Computed values

1. AlGaHgS₄ [I4̄], (101) facet: r²SCAN surface energy 0.5 J/m²
2. BiPbPd₂ [Cmc2₁]: r²SCAN calculated band gap 0.0 eV
3. C₃Mo₂Ti₂ [C2/m], dilute F impurity: r²SCAN heat of solution of F on C's site -2.32 eV, heat of solution of F on C's site at saturation 2.13 eV, change of volume by one atom of F on C's site 2.4 Å³
4. Ge₂Na₂O₇Zr [P1̄]: HSE calculated band gap 5.7 eV
5. filled beta-Mn-type CMo₃Re₂, (100) facet: r²SCAN surface energy 2.8 J/m²
6. La₂MgSi₂ [P4/mbm]: r²SCAN energy of formation -0.7 eV per atom
7. AgIr₂O₆ [P3̄1m]: r²SCAN elongation of the equilibrium shape 1, flatness of the equilibrium shape 2.18, mean surface energy of the equilibrium shape 0.676 J/m², formation energy of a 5 nm particle -0.557 eV per atom, sphericity of the equilibrium shape 0.83
8. O₆Sc₃Y [Ia3̄]: r²SCAN energy of formation -3.8 eV per atom
9. Ta8Mo [I4/mmm]: r²SCAN elongation of the equilibrium shape 1.01, flatness of the equilibrium shape 1, mean surface energy of the equilibrium shape 2.68 J/m², formation energy of a 5 nm particle 0.329 eV per atom, sphericity of the equilibrium shape 0.96
10. Al₂Se₆Zn₃ [R3]: r²SCAN+rVV10 net moment 0.0 μB per atom
11. Cu₃Pt₂Sm [P6/mmm]: r²SCAN (remark: −1.71 eV on another face) adsorption energy of CO by r2SCAN -1.916 eV
12. Al₄V₂Zr [I4/mmm]: r²SCAN energy of formation -0.5 eV per atom
13. hexagonal F₃MgRb [P6₃/mmc]: r²SCAN energy of formation -3.5 eV per atom
14. Li₃O₈V₅ [R3̄m]: r²SCAN largest atomic moment 1.80 μB, magnetisation 0.13 T, lead of parallel spins over the best other order -205 meV per magnetic atom
15. Cu₈S₁₂Si₃Zr [P1]: B3LYP volume 19 Å³ per atom
16. In₂Li₇ [P3̄m1], (101̄0) facet: r²SCAN (remark: perhaps lowered by a distortion) surface energy 0.6 J/m²
17. AlS [R3m], (11-20) surface: r²SCAN+rVV10 surface energy 1.0 J/m²
18. CaAg2Al3 [P6/mmm]: r²SCAN volume 19 Å³ per atom
19. ordered Cd₀.₇₅Zn₀.₂₅Te [I4̄2m]: HSE calculated least direct gap 1.71 eV
20. I₃La₃Pb [I4₁32]: r²SCAN energy of formation -1.4 eV per atom
21. La4Ni3Zn [Pmm2]: r²SCAN volume 24 Å³ per atom
22. Cu₃NdS₃ [P3̄1m]: r²SCAN bulk modulus 84 GPa
23. Mg2Zn3SeS4 [I-4m2]: r²SCAN+rVV10 volume 21 Å³ per atom
24. Ag₂CdS₃SiTe [Cm], indium-for-silicon substitution: the study of a defect (r²SCAN, against HSE06's band edges) defect's formation energy in mid-gap, under the growth that favours it 0.16 eV
25. As₂₄Ga₃₁Sb₈W [R3m]: r²SCAN+rVV10 density 5.53 g/cm³, energy above competing phases 80 meV/atom, cohesive energy 3.39 eV/atom, states at Fermi level 0.02 per eV per atom
26. L10 MnPt: r²SCAN energy of formation -0.8 eV per atom
27. CuHo₂KSe₄ [Cmcm]: r²SCAN+rVV10 energy of formation -1.8 eV per atom
28. Cd₄Mg₁₁SnTe₁₆ [I4̄2m], (001) facet: r²SCAN surface energy 0.6 J/m²
29. Li₂O₄PbSr [I4̄2m]: r²SCAN shear modulus 33 GPa, Young's modulus 86 GPa
30. Ge₂MnSe₄ [R3̄m]: r²SCAN+rVV10 barrier to sliding 1.38 meV/Å²
31. WMo3 [Fm-3m]: LDA density 12.92 g/cm³, energy above competing phases 2 meV/atom, states at Fermi level 0.60 per eV per atom
32. GaGe₁₆Mg₃₁ [I4̄3m]: B3LYP energy of formation -0.4 eV per atom